| compound | method | remark | log10 of the effective first-order rate constant in s⁻¹ for 100 Pa of coreactant at 200 °C | log10 of the effective first-order rate constant in s⁻¹ for 100 Pa of coreactant at 300 °C | log10 of the effective first-order rate constant in s⁻¹ for 100 Pa of coreactant at 400 °C |
|---|---|---|---|---|---|
| gas-phase reaction IrH(PF3)4 + NH3 → Ir(NH2)(PF3)4 + H2 | transition-state theory on CCSD(T)//PBE0-D3(BJ) | not checked against measurements; a lower saddle may have been missed; the barrier from the reactants' complex may be much higher | -31.3 | -25.0 | -20.7 |
| the gas-phase reaction SiH3(NEt2) + NH3 → SiH2(NH2)(NEt2) + H2 | transition-state theory on ωB97M(2)//PBE0-D3(BJ) | not checked against measurements; the barrier from the reactants' complex may be much higher | -15.0 | -12.1 | -10.0 |
| gas-phase reaction PBr3 + NH3 → PBr2(NH2) + HBr | transition-state theory on ωB97M-V//PBE0-D3(BJ) | not checked against measurements; the barrier from the reactants' complex may be much higher | -0.5 | 0.0 | 0.4 |
| the gas-phase reaction GaMe2(OiPr) + HF → GaMeF(OiPr) + CH4 | transition-state theory on ωB97M-V//PBE0-D3(BJ) | not checked against measurements; the barrier from the reactants' complex may be much higher | -1.3 | -0.6 | -0.1 |